1. TiV3O8 (P2/m): DFT-PBEsol energy of formation -2.62 eV/atom
2. rhombohedral CdTiBi2 (No. 160): PET-OMAD-S (machine-learned potential) bulk modulus 44 GPa
3. orthorhombic Cs2GdAu7 (No. 63): PBE+U lattice constant a 4.788 Å, lattice constant b 11.47 Å, lattice constant c 20.73 Å
4. o-HfO2 (No. 29), (010) biaxial strain, ε = +2.4%: DFT (LDA) (remark: doubtful) mean electron mass 1.33 m_e